Calculated properties

Calculations on LiSnP (space group R-3m) with HSE06 with spin-orbit coupling yield a signed inversion gap at the HSE06 level (positive if normal, negative if inverted) of 0.15 eV, a HSE06 band gap including spin–orbit coupling of 0.00 eV and a HSE06 topological band gap of 0.00 eV.